[r²SCAN ΔSCF on r²SCAN+rVV10 geometries] bare Mo(110) slab, surface Mo atom (bonded to 10 Mo, and to Ga and Cl of the adsorbate; 0.1 Å above the adsorbate-free surface's top heavy atom) beside reacted GaCl3 (split into Ga (on Mo) and 3 × Cl (on Mo)), 0.89 nm⁻² coverage (remark: its lab check passed, but had no case like this; other products may be lower): Fermi-referenced Mo 3d5/2 XPS binding energy calibrated to a single measured peak = 227.72 eV, ΔBE(Mo 3d5/2) vs. the substrate peak = -0.17 eV, initial-state contribution to the substrate-referenced molybdenum 3d5/2 binding-energy shift = -0.07 eV, ΔBE_final(Mo 3d5/2) vs. substrate peak = -0.10 eV
[rev-vdW-DF2] reaction Al(hfac)I2* → Al(hfac)I* + I* on Al-terminated θ-CuAl2(001), hfac: hexafluoroacetylacetonate (remark: an earlier saddle may be higher): Al-I bond length in the transition state (breaking bond) = 4.37 Å, magnitude of the imaginary frequency at the transition state in the rigid-slab approximation = 11 cm⁻¹, zero-point energy correction to the forward activation energy = 0.00 eV